Calculated properties

With PET-OMat-S+D3(BJ) (machine-learned potential), we obtain for 6H-silicon carbide a total energy with respect to the P3m1 structure of -0.53 meV atom⁻¹.